Computed values

## Bi₄Sb₄Se₆TeS₅ [#6]
PBE+D3(BJ) results
density: 6.508 g/cm³
mean distance to the nearest neighbour: 2.791 Å
lattice constant a: 6.996 Å
lattice constant b: 4.040 Å
lattice constant c: 18.97 Å
β of the conventional cell: 97.16 °

## Ag₂P₂Te₃S₃ [#8]
PBE results
density: 4.384 g/cm³
mean distance to the nearest neighbour: 2.323 Å
lattice constant a: 12.04 Å
lattice constant b: 7.356 Å
lattice constant c: 8.006 Å
β of the conventional cell: 126.1 °

## ZrHf3N4 [C2/m]
PBEsol results
density: 12.38 g/cm³
mean distance to the nearest neighbour: 2.238 Å
lattice constant a: 10.58 Å
lattice constant b: 3.182 Å
lattice constant c: 5.524 Å
β of the conventional cell: 100.1 °

## MoW₃Se₁₂ [#75]
PBE+D3(BJ) results
density: 5.969 g/cm³
mean distance to the nearest neighbour: 2.353 Å
lattice constant a: 6.196 Å
lattice constant c: 11.56 Å
mean distance from W to its 5 nearest neighbours: 2.417 Å
mean distance from Mo to its 5 nearest neighbours: 2.420 Å

## Sc₂AlGaN₄ [#8]
PBE results
density: 4.830 g/cm³
mean distance to the nearest neighbour: 2.123 Å
lattice constant a: 10.22 Å
lattice constant b: 3.084 Å
lattice constant c: 5.360 Å
β of the conventional cell: 99.18 °

## Al₃AsP₂O₁₂ [#5]
PBEsol results
density: 2.822 g/cm³
mean distance to the nearest neighbour: 1.619 Å
lattice constant a: 8.729 Å
lattice constant b: 4.969 Å
lattice constant c: 11.12 Å
β of the conventional cell: 90.14 °

## MgGeTi₂O₆ [#146]
rev-vdW-DF2 results
density: 4.334 g/cm³
mean distance to the nearest neighbour: 1.939 Å
lattice constant a: 5.175 Å
lattice constant c: 14.31 Å
mean distance from Ge to its 3 nearest neighbours: 2.207 Å
mean distance from Mg to its 3 nearest neighbours: 2.074 Å

## Tl2BrCl [P4/mmm]
PBEsol results
density: 6.498 g/cm³
mean distance to the nearest neighbour: 3.223 Å
mean distance from Br to its 6 nearest neighbours: 3.223 Å
mean distance from Cl to its 6 nearest neighbours: 3.223 Å

## HfZrTi2O8 [C222]
PBE results
density: 5.238 g/cm³
mean distance to the nearest neighbour: 1.998 Å
lattice constant a: 5.537 Å
lattice constant b: 10.21 Å
lattice constant c: 5.537 Å
mean distance from Hf to its 6 nearest neighbours: 2.073 Å

## BaSc₂B₂O₇ [#155]
PBEsol results
density: 2.857 g/cm³
mean distance to the nearest neighbour: 1.617 Å
lattice constant a: 5.245 Å
lattice constant c: 26.41 Å
mean distance from Sc to its 4 nearest neighbours: 1.965 Å

## HfNb2WO8 [Pmmm]
PBEsol results
density: 7.965 g/cm³
mean distance to the nearest neighbour: 2.013 Å
lattice constant a: 2.939 Å
lattice constant b: 6.876 Å
lattice constant c: 6.976 Å
mean distance from Nb to its 6 nearest neighbours: 2.063 Å

## scheelite-type barium tungstate [#88]
PBEsol results
density: 6.486 g/cm³
mean distance to the nearest neighbour: 1.942 Å
lattice constant a: 5.605 Å
lattice constant c: 12.55 Å
mean distance from Ba to its 8 nearest neighbours: 2.736 Å
experiment: density = 6.35 g/cm³ (tetragonal), a = 5.614, c = 12.715 Å (scheelite, 303 K, X-ray powder diffraction)